| formula | system | functional | remark | ΔE_seg vs. mid-slab site (< 0 if segregation is favored) [eV per Al] |
|---|---|---|---|---|
| a free-standing (111) film of 6 cation layers cut from monoclinic (P21/c) ZrO2 | bare, doped with 1 Al for Zr and 1 interstitial H per 49 Å² cell, dopants in the second cation layer | PBEsol on r2SCAN+rVV10 geometries | the same calculation in r2SCAN+rVV10 missed its lab check | -0.300 |